1. AlIn2As3 (I-4m2, tetragonal), (100) slab, 8.4 Å thin film: r2SCAN IP 5.25 eV
2. CdMgSSe (P3m1, trigonal), (11-20) slab, 4.2 Å thin film: PBEsol IP 6.35 eV
3. Ga2In2Te2SeS, two-dimensional crystal: HSE06 IP 6.05 eV
4. magnesium aluminum hydride, Cd substitutional on Al in a sheet, substituted fraction x = 1/8: HSE06 (remark: doubtful) IP 8.00 eV
5. tiemannite (mercury selenide), (110) slab, 6.6 Å thin film: RPBE IP 5.21 eV [measured: HgSe (F-43m): ionisation energy = 5.8 eV (photoelectric threshold)]
6. GaInPAs (P3m1, trigonal), (11-20) slab, 4.1 Å thin film: PBEsol IP 5.58 eV
7. GeSc2Te4 (I-4m2), (100) surface, 14.6 Å film: PBEsol IP 4.79 eV
8. HfZrO4 (P21/m), (010) surface, 7.2 Å film: PBE IP 5.94 eV
9. periclase (magnesium oxide), (001) slab, 6.2 Å thin film: LDA IP 5.52 eV [measured: MgO (Fm-3m): ionisation energy = 6.7 eV (MIES)]
10. SnGe4STe4 (Cm, monoclinic), (010) slab, 4.2 Å thin film: PBE IP 4.78 eV
11. AlGaO3 (R3c, rhombohedral), (11-20) slab, 9.8 Å thin film: PBEsol+D3(BJ) IP 7.12 eV
12. ordered Ga0.8Al0.2As (I-4, tetragonal), (100) slab, 18.0 Å thin film: HSE06@PBE IP 5.32 eV
13. SnHfS4 (C2/m, monoclinic), two-dimensional crystal, 2L: LDA IP 6.67 eV
14. HgCd5Se3Te3 (Cm, monoclinic), (010) slab, 6.7 Å thin film: PBE IP 5.27 eV
15. CrBr3, sheet: HSE06 IP 7.41 eV
16. wurtzite SiGe (P63mc), (10-10) surface, 10.2 Å film, hydrogen-capped: PBEsol IP 4.38 eV
17. diamond cubic silicon (Fd-3m, cubic), (111) slab, 12.6 Å film with H-terminated surfaces: PW91 IP 4.85 eV
18. tetragonal hafnia, (100) slab, 5.4 Å thin film: HSE06@PBE IP 6.02 eV
19. ordered Sn0.5Ge0.5Te (Cm, monoclinic), (010) slab, 4.3 Å thin film: HSE06@PBE IP 4.48 eV
20. titanium dioxide, (101) slab, thickness ≈ 10 Å, Se substituted for the outermost O: PBEsol IP 6.37 eV
21. Ca2Si (Fm-3m), (111) surface, 4.1 Å film: r2SCAN+D3(BJ) IP 2.80 eV
22. Ca2BaF6 (Immm, orthorhombic), (010) slab, 8.7 Å thin film: PBE IP 7.13 eV
23. PbSnO2 (Imma), sheet, 1 layer: SCAN IP 4.88 eV
24. Sn2ZrPtS8, sheet: RPBE IP 6.40 eV
25. AlGaNP (P3m1, trigonal), (11-20) slab, 3.5 Å thin film: PBEsol IP 5.67 eV
26. ordered Al0.5Ga0.5N (P-4m2, tetragonal), (100) slab, 14.1 Å thin film: PBE+D3(BJ) IP 5.62 eV
27. GeSb2S2Te2 (R3m, rhombohedral), two-dimensional crystal, 1 ML: rVV10 (remark: doubtful) IP 6.42 eV
28. scheelite-type yttrium arsenate, (001) slab, 11.1 Å thin film: HSE06@PBE IP 8.69 eV
29. ordered Sn0.5Ge0.5 (P6_3mc, hexagonal), (10-10) slab, 7.4 Å film with H-terminated surfaces: PBE IP 4.57 eV
30. sodium bismuth sulfide (R-3m, rhombohedral), (11-20) slab, 4.1 Å thin film: rSCAN IP 5.13 eV
31. MgGeO3 (C2/m), (100) surface, 16.0 Å film: PBEsol IP 6.61 eV
32. sinoite (disilicon dinitride oxide), (010) slab, 5.5 Å thin film: PBE0@PBE IP 7.69 eV